Within r2SCAN+rVV10, a substrate-free film of 6 cation layers cut parallel to (0001) from a wurtzite-type GaN crystal (P63mc) (2 × 2 in-plane supercell, 1 N³⁻ added at the face P points toward and 1 removed at the opposite face, per 35 Å²) (remark: not checked against measurements) is found to have a longitudinal surface stress along the 6.37 Å edge of the surface cell (negative if compressive) of -0.52 N/m, a diagonal component of the surface stress tensor perpendicular to the 6.37 Å lattice vector (tension taken as positive) of -0.52 N/m and a magnitude of the surface shear stress along the 6.37 Å cell edge of 0.00 N/m.